Calculated properties

## RbCaCl3 in P4/mbm
PBEsol results
calculated E_g: 5.22 eV